Computed values

MACE-MPA-0 (machine-learned potential) gives LaO6PPb2 (Fm-3m) (remark: doubtful: the cell is unstable against strain in DFT) an elastic constant C11 of 212.6 GPa, an elastic constant C12 of 93.80 GPa and an elastic constant C44 of -66.99 GPa.